Calculated properties

the gas-phase reaction [GaMe2F]2 → 2 GaMe2F | a collision-limit estimate on CCSD(T)//PBE0-D3(BJ) (remark: not checked against measurements) | log₁₀ of the upper-bound high-pressure-limit rate coefficient in s⁻¹ at 200 °C 1.5 | log₁₀ of the upper-bound high-pressure-limit rate coefficient in s⁻¹ at 300 °C 4.7 | log₁₀ of the upper-bound high-pressure-limit rate coefficient in s⁻¹ at 400 °C 6.8
gas-phase reaction NbCl4(OtBu) → NbCl4 + OtBu | a collision-limit estimate on r2SCAN-D4//PBE0-D3(BJ) (remark: not checked against measurements) | log₁₀ of the upper-bound high-pressure-limit rate coefficient in s⁻¹ at 200 °C -17.3 | log₁₀ of the upper-bound high-pressure-limit rate coefficient in s⁻¹ at 300 °C -10.9 | log₁₀ of the upper-bound high-pressure-limit rate coefficient in s⁻¹ at 400 °C -6.4
gas-phase reaction SiCl2(NH2)2 → SiCl(NH2)2 + Cl | a collision-limit estimate on CCSD(T)//PBE0-D3(BJ) (remark: not checked against measurements) | log₁₀ of the upper-bound high-pressure-limit rate coefficient in s⁻¹ at 200 °C -35.2 | log₁₀ of the upper-bound high-pressure-limit rate coefficient in s⁻¹ at 300 °C -26.0 | log₁₀ of the upper-bound high-pressure-limit rate coefficient in s⁻¹ at 400 °C -19.6
gas-phase reaction BMe(NH2)2 → BMe(NH2) + NH2 | a collision-limit estimate on CCSD(T)//PBE0-D3(BJ) (remark: not checked against measurements) | log₁₀ of the upper-bound high-pressure-limit rate coefficient in s⁻¹ at 200 °C -39.4 | log₁₀ of the upper-bound high-pressure-limit rate coefficient in s⁻¹ at 300 °C -29.2 | log₁₀ of the upper-bound high-pressure-limit rate coefficient in s⁻¹ at 400 °C -22.1
the gas-phase reaction Si(nPr)4 → Si(nPr)3 + nPr | a collision-limit estimate on ωB97M-V//PBE0-D3(BJ) (remark: not checked against measurements) | log₁₀ of the upper-bound high-pressure-limit rate coefficient in s⁻¹ at 200 °C -20.7 | log₁₀ of the upper-bound high-pressure-limit rate coefficient in s⁻¹ at 300 °C -13.4 | log₁₀ of the upper-bound high-pressure-limit rate coefficient in s⁻¹ at 400 °C -8.2
gas-phase reaction Ga(SiH3)3 → Ga(SiH3)2 + SiH3 | a collision-limit estimate on CCSD(T)//PBE0-D3(BJ) (remark: not checked against measurements) | log₁₀ of the upper-bound high-pressure-limit rate coefficient in s⁻¹ at 200 °C -12.8 | log₁₀ of the upper-bound high-pressure-limit rate coefficient in s⁻¹ at 300 °C -7.5 | log₁₀ of the upper-bound high-pressure-limit rate coefficient in s⁻¹ at 400 °C -3.7
gas-phase reaction SiCpH3 → SiCpH2 + H | a collision-limit estimate on ωB97M(2)//PBE0-D3(BJ) (remark: not checked against measurements) | log₁₀ of the upper-bound high-pressure-limit rate coefficient in s⁻¹ at 200 °C -25.5 | log₁₀ of the upper-bound high-pressure-limit rate coefficient in s⁻¹ at 300 °C -18.1 | log₁₀ of the upper-bound high-pressure-limit rate coefficient in s⁻¹ at 400 °C -12.8
gas-phase reaction HfI4 → HfI3 + I | a collision-limit estimate on ωB97M-V//PBE0-D3(BJ) (remark: not checked against measurements) | log₁₀ of the upper-bound high-pressure-limit rate coefficient in s⁻¹ at 200 °C -19.6 | log₁₀ of the upper-bound high-pressure-limit rate coefficient in s⁻¹ at 300 °C -13.1 | log₁₀ of the upper-bound high-pressure-limit rate coefficient in s⁻¹ at 400 °C -8.5
gas-phase reaction Ni(CO)3(thf) → Ni(CO)3 + THF, thf: tetrahydrofuran | a collision-limit estimate on PBE0-D3(BJ) (remark: not checked against measurements; at the collision or kT/h limit) | log₁₀ of the upper-bound high-pressure-limit rate coefficient in s⁻¹ at 200 °C 13.0 | log₁₀ of the upper-bound high-pressure-limit rate coefficient in s⁻¹ at 300 °C 13.1 | log₁₀ of the upper-bound high-pressure-limit rate coefficient in s⁻¹ at 400 °C 13.1
gas-phase reaction Ge(nacnac)2 → Ge(nacnac) + nacnac, nacnac: N,N'-dimethyl-2,4-pentanediiminato | a collision-limit estimate on ωB97M(2)//PBE0-D3(BJ) (remark: not checked against measurements; a ground state's spin is unsure) | log₁₀ of the upper-bound high-pressure-limit rate coefficient in s⁻¹ at 200 °C 7.0 | log₁₀ of the upper-bound high-pressure-limit rate coefficient in s⁻¹ at 300 °C 9.5 | log₁₀ of the upper-bound high-pressure-limit rate coefficient in s⁻¹ at 400 °C 11.3
gas-phase reaction Si(OtBu)4 → Si(OtBu)3 + OtBu | a collision-limit estimate on ωB97M(2)//PBE0-D3(BJ) (remark: not checked against measurements) | log₁₀ of the upper-bound high-pressure-limit rate coefficient in s⁻¹ at 200 °C -37.4 | log₁₀ of the upper-bound high-pressure-limit rate coefficient in s⁻¹ at 300 °C -27.0 | log₁₀ of the upper-bound high-pressure-limit rate coefficient in s⁻¹ at 400 °C -19.8
gas-phase reaction Hf(NMe2)3(NEt2) → Hf(NMe2)2(NEt2) + NMe2 | a collision-limit estimate on ωB97M(2)//PBE0-D3(BJ) (remark: not checked against measurements) | log₁₀ of the upper-bound high-pressure-limit rate coefficient in s⁻¹ at 200 °C -23.9 | log₁₀ of the upper-bound high-pressure-limit rate coefficient in s⁻¹ at 300 °C -16.2 | log₁₀ of the upper-bound high-pressure-limit rate coefficient in s⁻¹ at 400 °C -10.9
gas-phase reaction Ga(acnac) → Ga + acnac, acnac: 4-methylamino-3-penten-2-onato | a collision-limit estimate on ωB97M(2)//PBE0-D3(BJ) (remark: not checked against measurements) | log₁₀ of the upper-bound high-pressure-limit rate coefficient in s⁻¹ at 200 °C -27.3 | log₁₀ of the upper-bound high-pressure-limit rate coefficient in s⁻¹ at 300 °C -19.5 | log₁₀ of the upper-bound high-pressure-limit rate coefficient in s⁻¹ at 400 °C -14.1
gas-phase reaction SiH3Me → SiH3 + Me | a collision-limit estimate on ωB97M(2)//PBE0-D3(BJ) (remark: not checked against measurements) | log₁₀ of the upper-bound high-pressure-limit rate coefficient in s⁻¹ at 200 °C -23.3 | log₁₀ of the upper-bound high-pressure-limit rate coefficient in s⁻¹ at 300 °C -16.1 | log₁₀ of the upper-bound high-pressure-limit rate coefficient in s⁻¹ at 400 °C -11.0
gas-phase reaction Zr(OMe)3(SMe) → Zr(OMe)3 + SMe | a collision-limit estimate on CCSD(T)//PBE0-D3(BJ) (remark: not checked against measurements) | log₁₀ of the upper-bound high-pressure-limit rate coefficient in s⁻¹ at 200 °C -19.7 | log₁₀ of the upper-bound high-pressure-limit rate coefficient in s⁻¹ at 300 °C -12.8 | log₁₀ of the upper-bound high-pressure-limit rate coefficient in s⁻¹ at 400 °C -8.0
the gas-phase reaction InBr → In + Br | a collision-limit estimate on ωB97M(2)//PBE0-D3(BJ) (remark: not checked against measurements; spin-orbit coupling is treated only roughly) | log₁₀ of the upper-bound high-pressure-limit rate coefficient in s⁻¹ at 200 °C -26.8 | log₁₀ of the upper-bound high-pressure-limit rate coefficient in s⁻¹ at 300 °C -19.7 | log₁₀ of the upper-bound high-pressure-limit rate coefficient in s⁻¹ at 400 °C -14.6